amorphous InGaZnO4 (cooled at 3 K/ps), O atom (bonded to 2 In, 1 Ga and 1 Zn; 3.35 Å from the defect) at an O vacancy (charge 0; the missing O was bonded to 1 In, 1 Ga and 1 Zn; nearest metals Ga at 1.5 Å, Zn at 1.8 Å, In at 1.8 Å, In at 3.4 Å and Zn at 3.4 Å) by r²SCAN (remark: such values missed their lab check; a learned potential made the glass) => ¹⁷O C_Q 3.07 MHz, quadrupolar asymmetry parameter ηQ 0.60